Computed values

Interstitial Zn at the As core of the Frank partial of vacancy type in GaAs in F-43m (Burgers vector 1/3⟨111⟩, line along ⟨110⟩, fault plane (111), lowest core structure found, one defect per 16.0 Å of line) was studied in DFT-r2SCAN, where its distance from Zn to its nearest atom (in the bulk, charge +2) equals 2.51 Å and its Löwdin charge of Zn (in the bulk, charge +2) equals 1.40 e.
Within DFT-r2SCAN, interstitial Zn at the P-core 90° Lomer dislocation in GaP (gallium(III) phosphide) in F4̄3m, #216 (Burgers vector 1/2⟨110⟩, line along ⟨110⟩, glide plane (001), core structure: 5/7 ring, one defect per 15.4 Å of line) (remark: the crystal between the cell's cores is strongly sheared) is found to have a distance from Zn to its nearest atom (at the core, charge 0) of 2.30 Å, a Löwdin charge of Zn (at the core, charge 0) of 1.25 e, a distance of its best site from the core's centre (charge 0) of 3.9 Å and an excess Voronoi volume of its best site in the clean core (charge 0) of 11.2 %.